Calculated properties

Y6GaSe5 (C2/m), (11-1) surface; r²SCAN; surface energy: 0.9 J/m²
monoclinic nickel tin fluoride (NiSnF4) (C2/c); HSE06; largest atomic moment: 1.76 μB; magnetisation: 0.00 T; lead of parallel spins over the best other order: -14 meV per magnetic atom
orthorhombic ordered MnNiGe0.5Si0.5 (Pmc21); r²SCAN; formation energy: -0.4 eV per atom
orthorhombic barium lanthanum gold sulfide (BaLaAuS3) (Pnma); r²SCAN; density: 5.40 g/cm³; energy above competing phases: 114 meV/atom; cohesive energy: 4.84 eV/atom
monoclinic neptunium tantalum oxide (NpTaO4) (P2/c); r²SCAN; largest atomic moment: 3.38 μB; magnetisation: 0.00 T; lead of parallel spins over the best other order: -5 meV per magnetic atom
tetragonal calcium tetraboride (P4/mbm); LDA; formation energy: -0.4 eV per atom
rhombohedral Al2SrSb2O7(11-20) (R32); band alignment in G0W0 (on r2SCAN's bands); ionisation energy by G0W0: 7.74 eV; electron affinity by G0W0: 2.18 eV
triclinic strontium vanadium tungsten oxide (Sr16V7WO32) (P-1); r2SCAN+U (remark: the magnetic order is undecided); net magnetic moment: 0.2 μB per atom